Calculated properties

## orthorhombic ZnGeN2 in Pna21
TASK results
calculated excess of the least direct gap over the band gap in TASK: 0.00 eV

## Cu2CdSiS4 in Pmn21
an optimally tuned hybrid with spin-orbit coupling results
calculated band gap: 2.61 eV
experiment: band gap 2.45 eV (orthorhombic)